formula	system	theory	remark	Eb(F) referenced to F interstitial 5.8 Å inside a-In₂O₃, bound > 0, EF = EC of a-In₂O₃ [eV]
Sn on In's site with added F near the interface of amorphous HfO2 on amorphous In2O3	6.6 Å into the amorphous In2O3 from interface 1	hybrid DFT (HSE06)	one site in one model; includes a wider rearrangement of the stack; not checked against measurements	-0.57